DFT results

clean anatase TiO2(101) surface, ordered monolayer of the thiol C4H10S (R-SH → RS* + H*, R = butyl, H* on a surface anion), packing density 5.17 molecules/nm², 2 per supercell
functional: rev-vdW-DF2
remark: this kind of calculation missed its lab check; such changes were mostly too negative; protons moved, so the layer isn't quite the equation's product
change in work function on coating (the step in the vacuum level, with no band bending): -1.38 eV

clean TiN(100), ordered monolayer of the thiol C12H26S (R-SH → RS* + ½ H2, R = dodecyl), packing density 3.74 molecules/nm², 1 per supercell
functional: optB88-vdW on rev-vdW-DF2 geometries
remark: this kind of calculation missed its lab check; such changes were mostly too negative; noisy by about 0.05 eV
change in work function on coating: 0.92 eV